{"formula": "TiMo₂ intermetallic", "sg": "I4/mmm", "case": "(110) slab, d_slab = 6.6 Å", "xc": "DFT (PBEsol)", "work function Φ [eV]": 4.68}
{"formula": "MgZn₂N₂ (magnesium zinc nitride)", "sg": "P3̄m1", "case": "(101̄1) slab, d_slab = 12.8 Å", "xc": "HSEsol", "theoretical bandgap [eV]": 1.29}
{"formula": "VZrCN", "sg": "R-3m", "case": "(11-20) surface, 7.7 Å film", "xc": "vdW-DF3-opt1", "remark": "doubtful: it includes the strain energy of another functional's geometry", "specific surface energy [J/m2]": 2.74}
{"formula": "Ti₂PtCu intermetallic", "sg": "P4/mmm", "case": "Cᵢ[0] center, 32-atom supercell", "xc": "DFT (LDA)", "N(E) within ~0.4 eV of EF [states/eV per atom]": 1.034}
{"formula": "Hf₃Mn₂Ag intermetallic", "sg": "P4/mmm", "case": "(110) slab, d_slab = 8.8 Å", "xc": "v2-sregTM", "magnetic moment [μB per atom]": 0.32}
{"formula": "GaO (gallium oxide)", "sg": "Immm", "case": "(010) slab, d_slab = 6.0 Å", "xc": "HISS", "CBM depth below vacuum [eV]": 2.37}
{"formula": "CdHgZnTe₃ (cadmium mercury zinc telluride)", "sg": "P3m1", "case": "(112̄0) slab, d_slab = 6.7 Å", "xc": "DFT (LDA)", "theoretical lowest direct bandgap [eV]": 1.321}
{"formula": "NbSn₂ intermetallic", "sg": "I4/mmm", "case": "(100) slab, d_slab = 7.3 Å", "xc": "r2SCAN+SOC", "N(E) within ~0.2 eV of EF [states/eV per atom]": 0.528}
{"formula": "D019 Fe3Ga", "sg": "P63/mmc", "case": "Ni substituting for Fe, 1 in 18", "xc": "PBEsol+DMFT", "highest long-lived on-site d-electron moment in the paramagnetic (PM) phase [μ_B]": 1.752, "largest instantaneous d-electron local moment [μ_B]": 2.326}
{"formula": "Mg₄YPt₂ intermetallic", "sg": "P4₂/mnm", "xc": "DFT (r2SCAN)", "N(E) within ~0.4 eV of EF [states/eV per atom]": 0.495}
{"formula": "Al₂O₃ (aluminum oxide)", "sg": "Pm", "case": "F(O) center (site 8 of 9), site fraction 1/18", "xc": "hybrid DFT (HSE06)", "theoretical largest eigenvalue gap in the neighborhood of the Fermi level [eV]": 4.763, "theoretical E_gap (HOMO-LUMO) [eV]": 0.000, "observed": "undoped Al2O3 (α (corundum), R-3c): band gap 9.0 eV (approximate value)"}
{"formula": "RbCuC₂ (rubidium copper carbide)", "sg": "P4₂/mmc", "case": "V(C)[0] center, 32 atoms per supercell, pure elements as reference", "xc": "DFT (PBEsol)", "defect formation energy [eV]": 3.83}